Computed values

* HgCd4O5 (space group I4/m): r²SCAN (remark: metallic, and in good metals electrons carry most of the heat) K/G 3.35, longitudinal wave velocity 4.72 km s⁻¹, transverse speed of sound 2.18 km s⁻¹, average speed of sound 2.46 km s⁻¹, Debye temperature θD 309 K, minimum lattice thermal conductivity κ_min 0.90 W/(m K)